r²SCAN gives Al6HfTi (P4/mmm, #123) a mean Bader atomic volume of hafnium of 17.0 Å3, a mean Bader atomic volume of titanium of 12.3 Å3 and a mean Bader atomic volume of aluminum of 16.6 Å3.